First-principles data

We ran PBEsol, with HSE06's band energies on KNbSe2 (P63/mmc) and found that its acoustic phonons' share of the electrons' resistance, to the nearest 5% is 5 % and its electron mobility in the basal plane, where the crystal is tetragonal, trigonal or hexagonal is 41 cm²/(V s).